First-principles data

RbZnAlBr₆ (space group P312) / HSE06 (remark: doubtful) / harmonic mean of the directional hole effective masses 1.496 m0
ordered Cd₀.₂₅Zn₀.₇₅Se₀.₅Te₀.₅ (space group Cm) / PBEsol / harmonic mean of the directional hole effective masses 0.219 m0 / G_H 21.69 GPa / E_VRH 57.28 GPa / Voigt-Reuss-Hill Poisson ratio ν_VRH 0.321 / polycrystalline longitudinal sound velocity 3.813 km/s
ordered CuGaSeTe₀.₅S₀.₅ (space group C2) / PBEsol / harmonic mean of the directional hole effective masses 0.147 m0 / G_H 31.19 GPa / E_VRH 81.46 GPa / frequency of the highest optical mode at Γ in the computed cell 317.2 1/cm / ΔE_mix vs. I212121 CuGaSeTe and I212121 CuGaSeS 2.187 meV/atom / Voigt-Reuss-Hill Poisson ratio ν_VRH 0.306
CaCdZn₂Te₄ (space group P4̄m2) / PBEsol / harmonic mean of the directional hole effective masses 0.705 m0
BaSr2Sb2 (space group P-3m1) / mTASK / harmonic mean of the directional hole effective masses 0.996 m0
Mg₂BN₂Cl (space group C2/c) / PBEsol / harmonic mean of the directional hole effective masses 1.730 m0 / G_H 24.56 GPa / E_VRH 65.96 GPa / Voigt-Reuss-Hill Poisson ratio ν_VRH 0.343 / polycrystalline longitudinal sound velocity 6.699 km/s
La₃YO₈ (space group Cm) / r²SCAN / harmonic mean of the directional hole effective masses 1.402 m0 / frequency of the highest optical mode at Γ in the computed cell 852.6 1/cm / ΔE_mix vs. Amm2 LaO₂ and Amm2 YO₂ -1.165 meV/atom
CsAgO2 (space group Pmmm) / N12 (remark: doubtful) / harmonic mean of the directional hole effective masses 2.084 m0
TiAuGa (space group F4̄3m) / LDA (remark: doubtful) / harmonic mean of the directional hole effective masses 0.944 m0
CaMgSbCl (space group R3̄m) / r2SCAN+D3(BJ) / harmonic mean of the directional hole effective masses 0.459 m0
Sn₃Si₆C (space group Cm) / TASK / harmonic mean of the directional hole effective masses 0.180 m0
SnSi5Ge4 (space group Imm2) / HSE12 / harmonic mean of the directional hole effective masses 0.177 m0 / ΔE_mix vs. Imm2 SnGe₉ and Imm2 SnSi₉ 22.05 meV/atom
Nb₂VMn₃Al₆ (space group Imm2) / PBEsol (remark: doubtful: the gap is so narrow that the bands may be inverted) / harmonic mean of the directional hole effective masses 0.643 m0
Li₂PbGeTe₄ (space group I4̄2m) / r²SCAN / harmonic mean of the directional hole effective masses 0.440 m0
Ba₃Mg₃SbAs₂H₃ (space group R3) / WC / harmonic mean of the directional hole effective masses 0.432 m0 / ΔE_mix vs. P3m1 BaMgAsH and P3m1 BaMgSbH 3.447 meV/atom
K2Li2TiSe4 (space group C222) / LDA / harmonic mean of the directional hole effective masses 0.709 m0